Calculated properties

When the (010) surface of WMoSi4 [Cmmm] (11.7 Å film) is calculated with DFT (LDA), the workfunction is 4.61 eV.
When the point defect Sb_Ge in ZnGeN₂ [P3m1, #156] (1 out of 9) is calculated with DFT (LDA) (remark: doubtful: the moment doesn't fit the electron count, so bands are partly filled on this k-mesh), the M_tot per cell is 0.555 Bohr magnetons and the largest on-site spin moment is 0.125 Bohr magnetons.
We ran DFT-PBEsol on SnGeSi(1 0 0) [Ima2, #46] (slab thickness 8.2 Å, H-passivated) and found that its ionization potential is 4.47 eV.
We ran DFT-PBEsol on Hf₂ZrTi₂N₅(1 1 0) [I4/mmm, #139] (8.8 Å thin film) and found that its mean nearest-neighbor separation is 2.103 Å, its film thickness (nucleus to nucleus) is 6.778 Å and its min. internuclear distance is 1.996 Å.
When RuCuAl₄ [P4/mmm, #123] is calculated with SevenNet-0 (machine-learned potential) (remark: without LO-TO splitting), the highest Γ-point phonon frequency is 279 cm⁻¹.
We ran PBE+D3(BJ) on the point defect Fe_Al (next to 1 Al and 3 S) in Al₂SeS [P6̄m2, #187] (1 out of 16) and found that its substitutional energy is 2.14 eV.
We ran DFT-PBE on the (10-10) surface of RuAl2 [P-3m1] (9.9 Å film) and found that its workfunction is 4.28 eV.
When Sr₂ScVO₆ [I4/m, #87] is calculated with B3LYP, the theoretical widest band gap in the vicinity of the Fermi level is 3.003 eV and the theoretical E_LUMO − E_HOMO is 3.003 eV.